Calculated properties

Task: estimate the r²SCAN+rVV10 result for MoCl5 adsorbed on dried amorphous SiO2, with strained, exposed Si and 1.4 free OH per nm² (coverage 0.69 per nm², intact) (remark: one small patch, and a learned potential made the glass; the surface is metastable, as it has a lower form; at best metastable, as a reacted form is lower in r2SCAN+rVV10).
Answer: length of the shortest adsorbate-to-surface Cl-Si bond 2.30 Å, length of the shortest adsorbate-to-surface Mo-O bond 2.22 Å and largest change in Mo-Cl bond length on adsorption 0.233 Å

Q: What does r²SCAN give for a Ga atom (neighbours O at 1.79, 1.85 and 1.87 Å; H at 1.65 Å; nearest metal Ga at 2.83 Å; 1.65 Å from the defect) at an O vacancy holding two H (charge +2; as one H on metal and a hydroxyl; the missing O was bonded to 1 In and 2 Ga; nearest metals In at 2.0 Å, Ga at 2.2 Å, Ga at 2.2 Å, Ga at 3.2 Å and In at 3.3 Å) in amorphous oxide of In and Ga in the atomic ratio 1:1 (remark: not checked against measurements; a learned potential made the glass; the structure isn't a minimum in HSE06; without the cell's charged background, about 0.2 eV higher per unit of positive charge; with the core hole its sign may differ)?
A: The Ga 1s XPS binding energy shift (initial-state approximation) referenced to the mean of all Ga sites in the defect-free film is 0.30 eV and the initial-state chemical shift of the Ga 1s XPS binding energy from the same atom's defect-free value is 0.28 eV.

Task: estimate the RPBE on r²SCAN+rVV10 geometries result for one Ga atom on unsupported monolayer h-BN with a four-atom pore (one B and its three neighbours missing) (remark: not checked against measurements; the top is a crossing of two electronic states).
Answer: through-sheet diffusion barrier from where the atom lands 2.89 eV

Task: estimate the PBEsol ΔSCF on r²SCAN+rVV10 geometries result for a surface Zn atom (bonded to 3 O, and to N of the adsorbate; 1.5 Å below the adsorbate-free surface's top heavy atom) beside intact adsorbed Hf(NMe2)4 on clean amorphous InGaZnO₄ surface (coverage 0.86 per nm²) (remark: its lab check passed, but had no case like this; one small patch, and a learned potential made the glass; partly dissociated, with a bond stretched by over 18%; its calibration, in a metal, may not carry over).
Answer: Zn 2p3/2 XPS peak position on a binding-energy scale zeroed at the adsorbate-free surface's vacuum level and calibrated with one measured line 1027.28 eV

Task: estimate the HSE06 (partly with r²SCAN force constants) + T-matrix and Boltzmann transport result for substitutional Pb on the C site in 4H-SiC (4H polytype, hexagonal (h) C site, neutral, averaged over directions) (remark: the same calculation in r2SCAN missed its lab check; from a small supercell, whose images affect the defect strongly).
Answer: n_defect for a 10% reduction in κ_L at 300 K 1.4e+18 cm^-3 and n_defect for a 50% reduction in κ_L at 300 K 2.5e+19 cm^-3

Q: What does HSE06 give for the O-site N dopant in amorphous InGaZnO (In/Ga/Zn = 2/1/1) (at an O site originally bonded to Ga at 1.84 Å, Zn at 1.86 Å, In at 2.14 Å) (remark: a learned potential made the glass; not checked against measurements, and a related check on crystals missed; a single hole may be bound too weakly; one site in one model)?
A: The (0/-) acceptor level below the conduction band is 0.92 eV and the (0/-) acceptor level above the valence band is 1.47 eV.

Task: estimate the optB88-vdW//rev-vdW-DF2 result for O2 adsorbed on Si-terminated HfSi(210) (axes b < c < a) (remark: the same calculation in rev-vdW-DF2 missed its lab check; some starts fell apart, so it may be short-lived).
Answer: binding energy to the surface (negative if bound) -2.97 eV and E_f (vs. H₂O(g), H₂(g)) 1.80 eV

Q: What does r²SCAN + one-dimensional multiphonon theory with HSE06 coupling give for As at an interstitial site in c-Si (net spin 0 μB at charge +3 and 1 μB at charge +2) (remark: the same atoms are lower as another defect; it has rearranged away from the named sites; one charge is never the lowest (negative U); the carrier changes its orbital on the way; one vibration describes it poorly; from an extrapolated curve; such values missed their lab check badly, and real capture can be far faster)?
A: The hole trapping cross-section at 300 K, direct multiphonon mechanism, trap charge +2 before capture is 8.5e-19 cm².

Task: estimate the r²SCAN result for interstitial hydrogen near the interfaces of a Hf₀.₅Zr₀.₅O₂/SiO₂ bilayer dielectric on Si(001) (1.4 Å into the amorphous Hf0.5Zr0.5O2 from interface 3, the second interface of SiO2 with Hf0.5Zr0.5O2, bonded to 1 O at charge +1, bonded to 1 Hf + 1 Zr at charge -1) (remark: one site in one model; not converged with the cell's size; the same calculation in HSE06 missed its lab check).
Answer: trap energy E_T − E_V for the +1/-1 transition, referenced to the Si valence band 0.17 eV

Task: estimate the RPBE on rescaled rev-vdW-DF2 geometries result for one P atom filling a single Rh vacancy 2.3 Å beneath the Al/Rh-terminated (110) facet of RhAl (P relaxes off the site) (remark: the same calculation in rev-vdW-DF2 missed its lab check on pure metals; metastable, as a structure with a displaced host atom lies lower).
Answer: P-on-Rh defect formation energy E_f (chemical potentials: gas-phase PH₃ − 3/2 H₂ for P, elemental solid for Rh) 2.85 eV and segregation energy ΔE_seg referenced to a like site 4.3 Å beneath the surface (negative values favour this site) -0.72 eV

Task: estimate the transition-state theory on HSE06-D3(BJ)//r²SCAN+rVV10 result for the reaction SiH2Cl2(g) → SiH2Cl* + Cl* (dissociative adsorption; SiH2Cl goes to the Sn atom and Cl to the Si atom) at the two atoms of one dimer (bare Si and bare Sn) on otherwise H-saturated Si(001)(2×1) (2.36 nm² cell) (remark: r2SCAN+rVV10 missed its lab check on barriers; a barrierless path may exist).
Answer: log10 k (s⁻¹) for barrier crossing from the adsorbed state, 800 °C 10.1 and log10 k (s⁻¹) for barrier crossing from the adsorbed state, 1000 °C 10.4

Task: estimate the ωB97M-V with measured sublimation enthalpies and rev-vdW-DF2's formation energy of the solid result for the reaction Pt(acac)2(g) + SiH4(g) → PtSi(s) + 2 CH3C(O)CHCCH2(g) + H2(g) + 2 H2O(g) (acac: acetylacetonate) (remark: this method missed its lab check).
Answer: enthalpy change of the reaction at 298 K 0.04 eV

Q: What does r²SCAN+rVV10 give for wurtzite-type Al₀.₇₅Sc₀.₂₅N containing Hf at 6.25% of cation sites and charge-balancing cation vacancies at 2.08% of cation sites ((0001) film at +1% biaxial strain, one quasi-random Al32Sc12Hf3N48 cell, single domain)?
A: The electronic (clamped-ion) part of the piezoelectric coefficient e33 is -0.35 C/m2, the internal-strain contribution to the piezoelectric constant e33 is 3.31 C/m2 and the clamped-ion C33 is 365 GPa.

Task: estimate the harmonic transition-state theory on r²SCAN+rVV10//rev-vdW-DF2 result for the reaction Ti(N(CH3)2)(NH3)* → Ti(HN(CH3)2)(NH2)* on N/Ti-terminated TiN(100) (remark: the same calculation in rev-vdW-DF2 missed its lab check on barriers).
Answer: 200 °C forward rate constant, log10(k/s⁻¹) 2.3, 300 °C forward rate constant, log10(k/s⁻¹) 4.3, 400 °C forward rate constant, log10(k/s⁻¹) 5.6 and base-10 logarithm of the reverse reaction rate constant in s⁻¹ at 300 °C 3.7

Task: estimate the rev-vdW-DF2 on r²SCAN+rVV10 geometries result for the reaction Si-N + NH3 → Si-NH2 + H-N of one molecule with one Si-N bond in non-crystalline SiOCN with 11 atom % H (represented by Si₄₀O₄₀N₁₈C₁₀H₁₄) (mean over 3 typical bonds) (remark: barely checked against measurements; the glass is a bond-switching model; probably about 0.2 eV too low, to judge by coupled cluster on molecules; at some sites the attacked bond doesn't fully break; at some sites a higher saddle may lie on the way).
Answer: E(TS) − E(free molecule) − E(empty glass) 2.72 eV

Q: What does ωB97X-D3(BJ) give for the product-side complex on the gas-phase ligand-exchange pathway from MoO₂Cl₂ + SiH(CH₃)₃ to MoH(O)₂Cl + SiCl(CH₃)₃ (singlet)?
A: The relative entropy at 298 K and 1 bar (vs. separated reactants) is -152.4 J/(mol K) and the Hirshfeld partial charge summed over the first reactant's atoms is -0.12 e.

Task: estimate the HSE06 ΔSCF on r²SCAN+rVV10 geometries result for an N atom (in C6H18HfN3; bonded to 2 H and Hf; accepting an H bond from N) of the adsorbed product of the step N-Hf(NEtMe)3* + NH3 → N-Hf(NH2)(NEtMe)2* + HNEtMe (earlier: Hf(NEtMe)4 binds at N-H and loses NEtMe as HNEtMe) on β-Si₃N₄ (0001) facet functionalized with NH₂ at 6.0/nm² and NH at 6.0/nm² (coverage 0.67 per nm²) (remark: its lab check passed, but had no case like this; the product may have lower forms).
Answer: N 1s XPS peak position on a binding-energy scale zeroed at the adsorbate-free surface's vacuum level and calibrated with one measured line 401.24 eV and ΔE_B(N 1s) relative to the substrate line 0.80 eV

Task: estimate the one-shot HSE06 on r²SCAN+rVV10 orbitals and geometries result for a free-standing (10-11) film of 4 cation layers cut from hexagonal (P-3m1) La2O3 (indexed on a 3.9 × 3.9 × 6.1 Å cell, bare) (remark: this method missed its lab check; the k-mesh can miss a band edge).
Answer: ionisation potential from the bulk valence band maximum averaged over the two faces 2.90 eV

Q: What does PBE0-D3(BJ)/SMD//B3LYP-D4 with no outer waters and a literature proton hydration energy give for the reaction [SbCl₂(OH)₂]⁻ + H₂O ⇌ [SbCl₂(OH)₃]²⁻ + H⁺ in aqueous solution (remark: the same calculation in ωB97M-V/SMD missed its lab check; the method's mean absolute error on like measurements is 4.1 log units)?
A: The pKa (25 °C) is 13.9.

Task: estimate the PBE0-D3(BJ) on r²SCAN+rVV10 geometries result for the reaction Ge-S + HF → Ge-F + H-S of one molecule with one Ge-S bond in glassy GeS₂ (at one 2.35 Å bond picked for a low transition state, with the attacked Ge bonded to 2 S, and the leaving S to 2 Ge at an angle of 83° to the bond) (remark: the same calculation in r2SCAN+rVV10 missed its lab check on reaction energies; a learned potential made the glass; the attacked bond doesn't fully break).
Answer: energy of reaction from the separated gas molecule and glass, negative when energetically favored -0.36 eV

Q: What does r²SCAN+rVV10 give for the reaction La-O + HF → La-F + H-O of one molecule with one La-O bond in glassy LaAlO₃ (at one 2.53 Å bond picked for a low transition state, with the attacked La bonded to 6 O, and the leaving O to 1 Al and 3 La at angles of 96°, 98° and 174° to the bond) (remark: a learned potential made the glass; other bonds change too; the molecule falls apart with no barrier; the attacked bond doesn't fully break)?
A: The zero-point energy correction to the reaction energy (relative to the free gas and the empty glass) is 0.11 eV.

Task: estimate the ωB97X-D3(BJ) result for gaseous HfCl2(OtBu)⁺ (singlet, cation of: (tert-butoxo)dichlorohafnium).
Answer: center–ligand internuclear distance R(Hf–Cl) 2.285 Å, R_Hf–O 1.822 Å, angle subtended at Hf by two Cl atoms 113 degrees and θ(Cl–Hf–O) 110 degrees

Q: What does rev-vdW-DF2 give for the reaction NiCp(NO)* → Ni(Cp)* + NO* on Al/Ni-terminated NiAl(110) (remark: this method missed its lab check)?
A: The E_a from the adsorbed reactant is 0.60 eV and the transition-state level on the energy profile, with the gas-phase reactant as zero is -1.51 eV.

Q: What does LAK on r²SCAN geometries give for the metal with the most spin at an O vacancy (charge +1) in amorphous oxide with a metal composition of In:Ga:Zn = 2:3:1 (remark: not checked against measurements; a learned potential made the glass; the isotropic part lacks core polarization; such forms are almost never the stable ones; some sites may ionize in a larger cell)?
A: The isotropic ¹¹⁵In hyperfine coupling (mean over 9 sites where that is In) is 4546 MHz, the ¹¹⁵In isotropic hyperfine constant A_iso (lowest of the 9 sites at which that atom is In) is 2060 MHz, the isotropic ¹¹⁵In HFCC (maximum over 9 sites with In as that atom) is 6915 MHz, the scatter (1σ) of the isotropic ¹¹⁵In hyperfine coupling (over 9 sites where that is In) is 1849 MHz, the isotropic ⁶⁹Ga hyperfine coupling (mean over 16 sites where that is Ga) is 1976 MHz and the isotropic ⁶⁹Ga hyperfine coupling (lowest of 16 sites where that is Ga) is 815 MHz.